Simulation summary

Calculations on a neutral Ag vacancy (site 3 of 3) in NiAg3In6 (P3m1) (30-atom cell, from the pure elements) with MACE-MPA-0 (machine-learned potential) yield a ΔEf of 0.03 eV.
Calculations on the (100) surface of Zr2TiSi2 (P4/mbm) (13.6 Å film) with GAM yield a DOS near EF (about ±0.2 eV) of 1.020 states/eV per atom.
With LDA, we obtain for In replacing Sn (next to 2 Ge and 2 Si) in SnGe₄Si (No. 1) (1 of 4 replaced) a DOS near EF (about ±0.4 eV) of 0.160 states/eV per atom.
Calculations on Al replacing vanadium in kagome-staircase nickel orthovanadate (1 of 4 replaced) with SCAN0 yield a total spin moment per cell of 10 μB and a largest local magnetic moment (spin contribution) of 1.733 μB.
Calculations on the (010) MnFe₂Ni₃ surface (No. 38) (5.2 Å thin film) with PBEsol yield a DOS near EF (about ±0.2 eV) of 1.181 states/eV per atom and a largest local magnetic moment (spin contribution) of 3.723 μB.
Calculations on MoRuGe₂ (No. 4) with optB88-vdW yield a formation enthalpy of -0.10 eV/atom.
Calculations on neutral antisite As on the Sb sublattice (site 3 of 4) in Ga₅Al₃As₄Sb₄ (No. 8) (32 atoms per supercell, pure elements as reference) with SG4 (remark: doubtful: it includes the strain energy of another functional's geometry) yield a ΔEf of -0.51 eV.
With r²SCAN, we obtain for a neutral In vacancy in PdAu₃Cu₂In₃ (No. 189) (27 atoms per supercell, pure elements as reference) a ΔEf of 0.72 eV.
With HSEsol, we obtain for the (010) Fe₅Si surface (No. 65) (11.8 Å thin film) a DOS near EF (about ±0.2 eV) of 0.365 states/eV per atom, a spin polarisation in the vicinity of the Fermi level of -39.28 % and a largest local magnetic moment (spin contribution) of 3.107 μB.
With r2SCAN+rVV10, we obtain for a neutral W vacancy in MoWS₂Te₂ (No. 187) (24 atoms per supercell, pure elements as reference) (remark: doubtful: it includes the strain energy of another functional's geometry) a ΔEf of 5.62 eV.
With rMS-RPBEl, we obtain for a neutral La vacancy (site 1 of 3) in CaLa₃Pt₂ (No. 26) (24-atom simulation cell) a DOS near EF (about ±0.4 eV) of 0.905 states/eV per atom.
Calculations on stannite CuZn2InS4 (I-42m) with DD-RSH-CAM yield a computed largest energy gap near the Fermi level of 2.681 eV and a computed energy gap between occupied and unoccupied states of 2.681 eV.